Task: estimate the r2SCAN on HSE06 geometries result for a native O interstitial complexed with a native O interstitial in bixbyite In2O3 [Ia-3] (charge +1, spin 1/2, about C1 symmetry, nucleus: In with 6 O at 2.09 to 2.23 Å, 2.2 Å from the atom with the most spin).
Answer: quadrupolar coupling constant CQ of ¹¹⁵In 205 MHz and site spin magnetisation (Voronoi-cell integration) -0.003 electrons